DFT results

MgAu2HF11 [P21/c] by r2SCAN+rVV10 -> energy of exfoliation 16.2 meV/Å^2, exfoliation energy 29 meV/atom, E_exf (unrelaxed layer) 54.4 meV/Å^2, ionization potential (IP) of the isolated layer 9.94 eV
CrPS4 [C2/m] by r2SCAN+rVV10 -> energy of exfoliation 16.8 meV/Å^2, exfoliation energy 55 meV/atom, ionization potential (IP) of the isolated layer 6.15 eV, monolayer electron affinity 4.74 eV
Ba8Rh3Ag [R-3m] by r2SCAN+rVV10 -> energy of exfoliation 29.0 meV/Å^2, exfoliation energy 175 meV/atom, N(EF) of the monolayer 0.50 per eV per atom, work function W of the 2D sheet 2.23 eV, monolayer thickness between outermost atomic centers 3.26 angstrom
TaSbS4 [P2/m] by r2SCAN+rVV10 -> energy of exfoliation 16.7 meV/Å^2, exfoliation energy 65 meV/atom, exfoliation energy relative to a lower-energy bulk stacking 18.4 meV/Å^2, N(EF) of the monolayer 0.19 per eV per atom, monolayer band overlap 0.21 eV
C9H6EuN3O7 [P-1] by r2SCAN+rVV10 -> energy of exfoliation 41.4 meV/Å^2, exfoliation energy 43 meV/atom, ionization potential (IP) of the isolated layer 5.47 eV, monolayer electron affinity 5.25 eV
CoSeI [Pmmn] by r2SCAN+rVV10 -> energy of exfoliation 18.4 meV/Å^2, exfoliation energy 52 meV/atom, N(EF) of the monolayer 0.23 per eV per atom, monolayer band overlap 0.36 eV, work function W of the 2D sheet 5.41 eV
Mg3[BPO4(OH)3]2·6H2O [P-1] by r2SCAN+rVV10 -> energy of exfoliation 74.3 meV/Å^2, exfoliation energy 62 meV/atom, E_exf (unrelaxed layer) 104.0 meV/Å^2, ionization potential (IP) of the isolated layer 6.27 eV
ZrTe2 [P63mc] by r2SCAN+rVV10 -> energy of exfoliation 19.1 meV/Å^2, exfoliation energy 88 meV/atom, N(EF) of the monolayer 0.22 per eV per atom, monolayer band overlap 0.18 eV, work function W of the 2D sheet 4.97 eV
HfTeS4 [P2/m] by r2SCAN+rVV10 -> energy of exfoliation 17.0 meV/Å^2, exfoliation energy 69 meV/atom, ionization potential (IP) of the isolated layer 6.15 eV
AgBSe2 [P-1] by r2SCAN+rVV10 -> energy of exfoliation 14.4 meV/Å^2, exfoliation energy 68 meV/atom, ionization potential (IP) of the isolated layer 5.91 eV, monolayer electron affinity 3.94 eV
PaOTeBr [R3m] by r2SCAN+rVV10 -> energy of exfoliation 18.1 meV/Å^2, exfoliation energy 59 meV/atom, ionization potential (IP) of the isolated layer 5.45 eV
AgBi3 [Imm2] by r2SCAN+rVV10 -> energy of exfoliation 50.3 meV/Å^2, exfoliation energy 230 meV/atom, exfoliation energy relative to a lower-energy bulk stacking 54.8 meV/Å^2, N(EF) of the monolayer 0.55 per eV per atom, work function W of the 2D sheet 4.00 eV
PbAc2Br8 [C2/m] by r2SCAN+rVV10 -> energy of exfoliation 11.7 meV/Å^2, exfoliation energy 64 meV/atom, ionization potential (IP) of the isolated layer 7.05 eV
Ba8Rh2F [C2/m] by r2SCAN+rVV10 -> energy of exfoliation 36.1 meV/Å^2, exfoliation energy 220 meV/atom, N(EF) of the monolayer 0.58 per eV per atom, work function W of the 2D sheet 2.52 eV, net magnetisation M of the isolated layer 0.81 μB per formula unit
NaNbOBr4 [C2] by r2SCAN+rVV10 -> energy of exfoliation 13.6 meV/Å^2, exfoliation energy 55 meV/atom, ionization potential (IP) of the isolated layer 7.39 eV, monolayer electron affinity 5.43 eV
Ti3SbS8 [R-3m] by r2SCAN+rVV10 -> energy of exfoliation 17.4 meV/Å^2, exfoliation energy 62 meV/atom, exfoliation energy relative to a lower-energy bulk stacking 19.1 meV/Å^2, N(EF) of the monolayer 0.27 per eV per atom, work function W of the 2D sheet 5.95 eV
Ti2TeS3 [Pm] by r2SCAN+rVV10 -> energy of exfoliation 19.2 meV/Å^2, exfoliation energy 67 meV/atom, N(EF) of the monolayer 0.24 per eV per atom, monolayer band overlap 0.25 eV, vacuum level difference between the two sides of the monolayer 0.29 eV
NaMo2O2Cl6 [C2/m] by r2SCAN+U+rVV10 -> energy of exfoliation 13.4 meV/Å^2, exfoliation energy 48 meV/atom, exfoliation energy relative to a lower-energy bulk stacking 13.8 meV/Å^2, N(EF) of the monolayer 0.24 per eV per atom, work function W of the 2D sheet 6.74 eV
PtGeF6 [C2/m] by r2SCAN+rVV10 -> energy of exfoliation 16.9 meV/Å^2, exfoliation energy 51 meV/atom, ionization potential (IP) of the isolated layer 7.86 eV, monolayer electron affinity 5.66 eV
PbSnI4 [C2/m] by r2SCAN+rVV10 -> energy of exfoliation 11.7 meV/Å^2, exfoliation energy 69 meV/atom, ionization potential (IP) of the isolated layer 6.14 eV
LiMnI3 [C2/m] by r2SCAN+U+rVV10 -> energy of exfoliation 12.9 meV/Å^2, exfoliation energy 39 meV/atom, ionization potential (IP) of the isolated layer 6.73 eV
Al2Se3 [P3m1] by r2SCAN+rVV10 -> energy of exfoliation 22.0 meV/Å^2, exfoliation energy 54 meV/atom, exfoliation energy relative to a lower-energy bulk stacking 22.5 meV/Å^2, vacuum level difference between the two sides of the monolayer 1.94 eV
AsTe2 [P-3m1] by r2SCAN+rVV10 -> energy of exfoliation 22.3 meV/Å^2, exfoliation energy 113 meV/atom, E_exf (unrelaxed layer) 50.4 meV/Å^2, N(EF) of the monolayer 0.52 per eV per atom, work function W of the 2D sheet 5.04 eV
CoTa2Se5 [Cmcm] by r2SCAN+rVV10 -> energy of exfoliation 20.7 meV/Å^2, exfoliation energy 70 meV/atom, N(EF) of the monolayer 0.23 per eV per atom, monolayer band overlap 0.38 eV, work function W of the 2D sheet 5.23 eV